Simulation summary

CuPt-ordered AlAs2Ga (R3m, no. 160)
functional: a calculation of effective masses (r2SCAN on HSE06's structure, without spin-orbit coupling)
energy separation between the highest and second-highest valence bands at the VBM k-point: 0.00 eV

BeTe4Zn3 (P-43m, no. 215)
functional: a calculation of effective masses (r2SCAN on HSE06's structure, without spin-orbit coupling)
energy separation between the highest and second-highest valence bands at the VBM k-point: 0.00 eV

zinc blende GeSi
functional: a calculation of effective masses (r2SCAN on HSE06's structure, without spin-orbit coupling)
energy separation between the highest and second-highest valence bands at the VBM k-point: 0.00 eV

Cd4SeS3 (R3m)
functional: a calculation of effective masses (r2SCAN on HSE06's structure, without spin-orbit coupling)
energy separation between the highest and second-highest valence bands at the VBM k-point: 0.00 eV

wurtzite AsGa (P6_3mc, no. 186)
functional: a calculation of effective masses (r2SCAN on HSE06's structure, without spin-orbit coupling)
energy separation between the highest and second-highest valence bands at the VBM k-point: 0.00 eV

Ga2GeTe (I-42d, no. 122)
functional: a calculation of effective masses (r2SCAN on HSE06's structure, without spin-orbit coupling)
energy separation between the highest and second-highest valence bands at the VBM k-point: 0.00 eV

Ba7O19W4 (C2/m, no. 12)
functional: a calculation of effective masses (r2SCAN on HSE06's structure, without spin-orbit coupling)
energy separation between the highest and second-highest valence bands at the VBM k-point: 0.12 eV

SnWO4 (Pnna)
functional: a calculation of effective masses (r2SCAN on HSE06's structure, without spin-orbit coupling)
energy separation between the highest and second-highest valence bands at the VBM k-point: 0.15 eV